DFT (r2SCAN) predicts that ZnZr6N4 (Cmcm) has a stiffness matrix element C44 of 93.6 GPa, a stiffness matrix element C55 of 116 GPa and a stiffness matrix element C66 of 144 GPa. DFT (r2SCAN) predicts that V2MnFe (P4/mmm, no. 123) has an incompressibility of 111 GPa. r2SCAN+rVV10 predicts that Li(NH3)At (P21) has a V/N of 16.9 Å^3/atom. DFT (r2SCAN) predicts that Rh2AgSn4 (R-3m, no. 166) has a per-atom electron population of the occupied Rh(4d) states of 8.5, a DOS-weighted average of E − EF over occupied Rh 4d states of -2.57 eV, a per-atom electron population of the occupied Ag(4d) states of 9.8, a DOS-weighted average of E − EF over occupied Ag 4d states of -5.04 eV, a per-atom electron population of the occupied Sn(5s) states of 1.4 and a DOS-weighted average of E − EF over occupied Sn 5s states of -7.53 eV. DFT (r2SCAN) gives NiCu5Ge2 (Pbam, no. 55) an unscreened free-electron (Drude) plasma energy of 6.43 eV, a lowest unscreened intraband plasma energy over electric-field directions of 6.08 eV, a lowest plasmon energy ħω_pl of 17.25 eV, a localized surface plasmon resonance quality factor −ε1/ε2 at 633 nm of 1.0, a solar energy absorption of an opaque layer of 28 % and a visible light transmittance of a 10 nm film of 36 %. DFT (r2SCAN) gives BaHfIr (P4/nmm, no. 129) a CIE 1976 lightness of 75, a CIELAB a* (+ red, − green) of 2, a CIE 1976 b* coordinate of 10 and a chroma in the CIE L*a*b* colour space of 10. DFT (r2SCAN) predicts that FeRuP (Pnma) has a d(log moment)/d(log volume) of 2.81 and a bulk modulus of elasticity of 211 GPa. r2SCAN+rVV10 gives C10H18BrNO4S (P21, no. 4) a stiffness matrix element C44 of 10.8 GPa, a stiffness matrix element C55 of 6.2 GPa, a stiffness matrix element C66 of 6.5 GPa, a stiffness matrix element C15 of 3.2 GPa, a stiffness matrix element C25 of -0.7 GPa and a stiffness matrix element C35 of 1.4 GPa. DFT (r2SCAN) gives NaCaRhH6 (F-43m) a formation energy of -0.58 eV/atom. DFT (r2SCAN) predicts that Pt3CuB (C2/m, no. 12) has a reflectivity at 450 nm of 48 %, a reflectivity at 550 nm of 59 %, a reflectivity at 633 nm of 63 % and a reflectivity at 650 nm of 64 %. r2SCAN+rVV10 gives Cs2MoSe4 (Pnma, no. 62) an average Bader volume of Cs of 37.9 Å3, an average Bader volume of Mo of 16.4 Å3 and an average Bader volume of Se of 39.7 Å3. r2SCAN+rVV10 predicts that C16H16N2O (P-1) has a per-atom electron population of the occupied C(2p) states of 2.8, a carbon 2p band centre (filled states only, valence band top at zero) of -5.63 eV, a per-atom electron population of the occupied H(1s) states of 0.7, a hydrogen 1s band centre (filled states only, valence band top at zero) of -6.27 eV, a per-atom electron population of the occupied O(2p) states of 4.6 and an oxygen 2p band centre (filled states only, valence band top at zero) of -3.27 eV. DFT (r2SCAN) predicts that VCrB3 (Cmcm) has an average partial charge on vanadium by Bader partitioning of 1.09 e, an average partial charge on chromium by Bader partitioning of 1.11 e and an average partial charge on boron by Bader partitioning of -0.74 e. r2SCAN+U+rVV10 gives CsCuCo2Cl8 (R-3, no. 148) a per-atom electron population of the occupied Cs(5p) states of 6.0, a cesium 5p band centre (filled states only, valence band top at zero) of -6.12 eV, a per-atom electron population of the occupied Cu(3d) states of 9.2, a copper 3d band centre (filled states only, valence band top at zero) of -3.50 eV, a per-atom electron population of the occupied Co(3d) states of 7.2 and a cobalt 3d band centre (filled states only, valence band top at zero) of -3.07 eV. DFT (r2SCAN) predicts that ScTc2O8Cl (P-3m1) has an average Bader volume of Sc of 9.1 Å3, an average Bader volume of Tc of 11.2 Å3, an average Bader volume of O of 16.6 Å3 and an average Bader volume of Cl of 28.2 Å3. DFT (r2SCAN) predicts that Ag2PuF6 (Immm) has a computed band-gap energy of 1.01 eV. DFT (r2SCAN) gives ScGaSn (Cmcm) a shear modulus of 45.2 GPa, a modulus of elasticity of 112 GPa, a transverse contraction ratio of 0.24, a ρ of 6.18 g/cc, a bulk modulus of elasticity of 72.1 GPa and a universal anisotropy of 0.61. DFT (r2SCAN) predicts that Zr5Sb3 (P63/mcm, no. 193) has a net μ_spin (SOC) of 0.97 μB per formula unit. DFT (r2SCAN) predicts that Hf4Ni3Pd (Pmm2, no. 25) has an absorptive part of the interband relative permittivity at 3 eV of 12 and an absorptive part of the interband relative permittivity at 5 eV of 9.7. r2SCAN+rVV10 predicts that Ba4PAt3 (Cmmm) has a reflectivity at 450 nm of 15 %, a reflectivity at 550 nm of 14 %, a reflectivity at 633 nm of 7 % and a reflectivity at 650 nm of 6 %. r2SCAN+U+rVV10 predicts that CuMn2Cl6 (C2/m, no. 12) has an E_hull of 44 meV atom⁻¹ and a ρ of 3.21 g/cc. DFT (r2SCAN) predicts that Ba2Mg6Zn3 (P-62m, no. 189) has an unscreened plasma frequency of 3.79 eV, a vF,rms of 4.14 ×10⁵ m/s, a bulk resistivity × electron mean free path of 16.6 ×10⁻¹⁶ Ω m², a minimum plasma energy ħω_p of 3.11 eV, a max. plasma freq. of 4.88 eV and a best-axis ρλ of 9.89 ×10⁻¹⁶ Ω m². DFT (r2SCAN) gives CoPd5Se (P4/mmm, no. 123) (remark: metallic, and in good metals electrons carry most of the heat) a bulk/shear modulus ratio of 3.04, a P-wave velocity VP of 4.63 km s⁻¹, a vt of 2.22 km s⁻¹, an average sound velocity of 2.49 km s⁻¹, a characteristic Debye temperature Θ of 297 K and a glass limit of κ_lat of 0.81 W/m-K. r2SCAN + SOC predicts that GaSF (P3m1, no. 156) has a VB spin splitting of 17 meV and a conduction-band spin splitting of 0.00 meV.